Calculated properties

crystal, symmetry, case, theory, remark, result
Cu₂ZnGeTe₄, No. 82, under an applied pressure of 6 GPa, DFT (r2SCAN), -, volume change -8.547 %
α-CsPbBr₃, -, -, DFT (LDA), -, me* 0.17 m0
C₁₈H₂₄N₂O₄, No. 2, under an applied pressure of 1 GPa, HSE06+D3, doubtful, me* 1.11 m0
Co4AgSn5, P4/mmm, -, hybrid DFT (HSE06), -, theoretical band-gap energy 0.00 eV
V₃GaO₈, No. 8, FM state, DFT-PBEsol, -, net spin moment 0.17 μB per atom
Ca₆Mg₂CN, No. 123, under an applied pressure of 2 GPa, BLYP, -, theoretical band-gap energy 0.00 eV
V₄W, No. 166, under an applied pressure of 3 GPa, DFT (r2SCAN), -, cell length a 4.259 Å; lattice constant c 13.02 Å; mass density 9.437 g/cm³; mean distance to the closest neighbouring atom 2.578 Å; shortest V nearest-neighbour distance 2.574 Å; maximum distance from V to its first-shell neighbors 3.028 Å
RuNi₂Al₃, No. 164, -, HSEsol, -, average DOS within approximately ±0.2 eV of the Fermi level 0.344 states/eV per atom; elastic tensor component C11 313.9 GPa; elastic tensor component C12 166.5 GPa; elastic tensor component C13 110.4 GPa; elastic tensor component C33 376.5 GPa; elastic tensor component C44 -26.53 GPa